| Compound | Symmetry | Case | Method | Remark | Result | lab value |
|---|---|---|---|---|---|---|
| Ga2Al3As4Sb | R3m, rhombohedral | - | PBE | - | bulk modulus 60 GPa | - |
| HfTiSSe3 | P3m1 | neutral Ti interstitial, 24-atom cell, from the pure elements | optB88-vdW | doubtful: it includes the strain energy of another functional's geometry | defect formation energy -1.30 eV | - |
| In2GaTe2Se | P3m1, trigonal | (11-20) facet, 4.2-Å-thick slab | revPBE | - | work function 4.43 eV | - |
| Ti2SnGeO8 | Immm, orthorhombic | (010) facet, 9.8-Å-thick slab | PBE0 | - | calculated smallest direct gap 3.405 eV | - |
| PdSi | P213, cubic | (001) facet, 7.3-Å-thick slab | MACE-MPA-0 (machine-learned potential) | - | surface energy 0.74 J/m² | - |
| monoclinic InGaO3 | - | (100) facet, 12.7-Å-thick slab | RPBE | - | calculated band gap 1.97 eV | bulk InGaO3 (β-Ga2O3 type, C2/m): band gap = 3.3 eV (approximate) |
| HfSnO4 | Cmmm, orthorhombic | (100) facet, 13.6-Å-thick slab | HSE06@PBE | - | calculated band gap 3.15 eV | - |
| HfSSe | P21/m, monoclinic | ultrathin sheet, 1-layer-thick film | optB88-vdW | doubtful: the result may have an error that comes from the set-up or the analysis | mean electron mass 0.40 electron masses | - |
| orthorhombic WP2 | - | (010) facet, 5.6-Å-thick slab | BLYP | - | density of states within about 0.2 eV of the Fermi level 0.776 states/eV per atom | - |
| Mg2GeSiN4 | Pc, monoclinic | neutral Si vacancy, 32 atoms per supercell | PBE | doubtful | net spin moment of the cell 4 μB | - |
| HfZr2SnO8 | P-1, triclinic | - | PBEsol | - | calculated band gap 2.62 eV | - |
| cubic Laves phase HfV2 | - | - | r2SCAN | - | density of states within about 0.4 eV of the Fermi level 2.135 states/eV per atom | - |
| Al3PAs2 | P3m1, trigonal | (11-20) facet, 4.0-Å-thick slab | PBE+D3 | doubtful: it includes the strain energy of another functional's geometry | surface energy 0.81 J/m² | - |
| Li2AgSn | Fm-3m, cubic | - | PBEsol | doubtful | density of states within about 0.4 eV of the Fermi level 0.275 states/eV per atom | - |
| orthorhombic RhGe | - | (001) facet, 13.0-Å-thick slab | PBE | - | surface energy 1.45 J/m² | - |
| SnSi2CGe2 | Imm2 | (100) surface, 7.7 Å film | PBEsol | doubtful | density of states within about 0.2 eV of the Fermi level 0.232 states/eV per atom | - |